Simulation summary

Formula, Case, Method, Remark, Result
bare W(110) surface, "surface W atom (bonded to 10 W, and to C and O of the adsorbate; 0.1 Å above the adsorbate-free surface's top heavy atom; one of 4 alike) beside the adsorbed product of the step Ru(dmbd)(CO)3 → Ru(dmbd)(CO)2* + CO* (dmbd = 2,3-dimethylbutadiene), surface concentration Γ = 0.88 nm⁻²", r2SCAN ΔSCF on r2SCAN+rVV10 geometries, "its lab check passed, but had no case like this; the product may have lower forms", "W 4f7/2 BE (vs. E_F, one-point calibration to experiment) 31.38 eV; W 4f7/2 chemical shift referenced to the substrate's own W 4f7/2 line -0.01 eV; W 4f7/2 BE shift from the substrate line (initial-state part only) 0.17 eV; W 4f7/2 XPS shift due to final-state effects, measured from the substrate's own peak -0.18 eV"
"p(2×2)-O/Ir(111) (0.25 ML, fcc hollow)", "W atom (bonded to O and 4 Cl, and to O of the surface) of intact adsorbed WOCl4, surface concentration Γ = 0.98 nm⁻²", PBEsol ΔSCF on r2SCAN+rVV10 geometries, "its lab check passed, but had no case like this; partly dissociated, with a bond stretched by over 18%; its calibration, in a metal, may not carry over; at best metastable, as a reacted form is lower; a bond of the surface opens; less sure for a transition metal in a compound", "W 4f7/2 BE (vs. E_F, one-point calibration to experiment) 33.28 eV"